First-principles data

We ran DFT (r2SCAN) on the B4Fe3MnPt (110) surface (P4_2mc) and found that its surface formation energy is 1.93 J/m2.
When KLaO6VW (R-3) is calculated with hybrid DFT (HSE06), the formation energy from the elements is -2.68 eV per atom.
When Bi2CoTe5 (P1) is calculated with r²SCAN+rVV10, the mean atomic volume is 30.8 Å³ per atom.
We ran r²SCAN+U on GaInNi2O5 (C2/m) and found that its maximum local magnetic moment is 1.68 μB, its volume magnetization μ_0M is 0.00 T and its energetic preference for ferromagnetism over the lowest-lying alternative ordering is -64 meV per magnetic atom.
When Ni2TiO4 (nickel orthotitanate) (Cmmm) is calculated with r²SCAN+U, the maximal altermagnetic spin-splitting energy is 0.40 eV, the avg. altermagnetic splitting ΔE_avg is 0.076 eV and the energy by which the lowest altermagnetic ordering is favored over its best non-AM competitor is 0.0 meV per magnetic atom.
We ran DFT (r2SCAN) on Mg6Sc5Ti7S24 (P-3m1) and found that its mean atomic volume is 20.5 Å³ per atom.
When As3S6Sc (P1) is calculated with r²SCAN+rVV10, the formation energy from the elements is -0.65 eV per atom.
We ran DFT (r2SCAN) on Mo2N3Y (I-4m2) (remark: the magnetic order is undecided) and found that its magnetization M is 0.04 μB/atom.